zirconium tungsten nitride ZrWN2 (P-6m2), substitutional Bi impurity at the Zr site (Bi_Zr), 1/8 substitution; r2SCAN+rVV10; average DOS within approximately ±0.4 eV of the Fermi level 0.408 states/eV per atom
La3CoBi (I4/mcm), (100) surface, 3.7 Å film; HSE06 (remark: doubtful: it includes the strain energy of another functional's geometry); E_surf 0.85 J m-2
wolframite-type FeVO4 (P2/c), neutral O interstitial, 24-atom cell; r²SCAN (remark: not the ground state); max. displacement of host atoms 0.758 Å
Cu-In-Sn compound Cu2InSn (Pmmn), (100) facet, d_slab = 8.1 Å; HSE12s (remark: doubtful: it includes the strain energy of another functional's geometry); E_surf 0.83 J m-2
Pt7Sn (Fm-3m); r²SCAN; average DOS within approximately ±0.4 eV of the Fermi level 0.942 states/eV per atom
C3Mo5N4Ta2 (P-6m2); HSE03; average DOS within approximately ±0.4 eV of the Fermi level 0.337 states/eV per atom
magnesium scandium manganese sulfide Mg2Sc2MnS6 (C2/m); PET-OMat-S (machine-learned potential); bulk modulus B 58 GPa
CsSrBi (P4/nmm), (101) surface, 9.6 Å film; PBEsol; CBM depth below vacuum 1.91 eV
Mg-Rh-Cu compound Mg5RhCu4 (P4/mmm), neutral Mg monovacancy (V_Mg) (site 3 of 3), supercell of 40 atoms; vdW-DF2; average DOS within approximately ±0.4 eV of the Fermi level 0.341 states/eV per atom
indium aluminum antimonide In2AlSb3 (P1); HSE06; average DOS within approximately ±0.4 eV of the Fermi level 0.344 states/eV per atom
AlC4CdGe2Mo8 (Imm2); PBEsol; transverse sound velocity vt of the polycrystalline aggregate 3.543 km/s; ΘD (elastic) 496.0 K
beta-K2SO4-type dibarium silicate, substitutional H impurity at the O site (H_O) (site 2 of 3), 1/16 substitution; r²SCAN; net spin magnetization integrated over the cell 1 μ_B; highest spin magnetic moment among all atomic sites 0.059 μ_B
Ti2Nb3CN4 (P-6m2), neutral C interstitial, 40-atom cell, from the pure elements; HSE06 (remark: doubtful: it includes the strain energy of another functional's geometry); formation energy -0.73 eV
Al3As4In4P3 (P1), neutral P monovacancy (V_P) (site 3 of 3), supercell of 42 atoms; PBEsol; computed gap between the highest occupied and lowest unoccupied levels 0.000 eV
SSe9Sn3Ti2 (Cm); SG4; average DOS within approximately ±0.4 eV of the Fermi level 0.393 states/eV per atom
magnesium rhodium bismuth oxide Mg2RhBiO6 (R3), neutral Bi-on-Mg antisite defect (Bi_Mg) (site 2 of 2), supercell of 40 atoms; r²SCAN; mean outward NN displacement Δr around the defect 0.123 Å; max. displacement of host atoms 0.278 Å
Mg-Sc-Ni compound Mg2Sc3Ni2 (Cmmm); PET-OMat-S (machine-learned potential); G_VRH 24.30 GPa; VRH Young's modulus 63.74 GPa; ν (Hill average) 0.312; polycrystalline P-wave velocity 4.948 km/s; transverse sound velocity vt of the polycrystalline aggregate 2.588 km/s; ΘD (elastic) 319.3 K
AlBa2PSi (P2_1/m), (010) facet, d_slab = 17.3 Å; HSE06; CBM depth below vacuum 2.54 eV
manganese disulphide (R-3m), two-dimensional crystal, N = 2 layers; rev-vdW-DF2; electron work function 5.92 eV
rubidium aluminum selenide RbAlSe2 (C2/c); HSE06; volume per atom 32.8 Å3/atom
Hf-Zn compound Hf2Zn3 (Cmcm), (001) facet, d_slab = 4.2 Å; HSE06; computed energy gap 0.00 eV
Al2Se4Te (I4/m), (101) facet, d_slab = 9.7 Å; LDA; ionisation energy 5.80 eV
Zr-Fe-Rh compound Zr3Fe2Rh, thin (110)-oriented layer, thickness ≈ 9 Å, indexed as {110} in the underlying cubic cell, Ru substituted for the outermost Fe; HSE12 (remark: doubtful); electron work function 4.37 eV
CaLa2Cu4Si4 (Immm), neutral La vacancy, 33-atom cell, from the pure elements; r²SCAN; formation energy 4.74 eV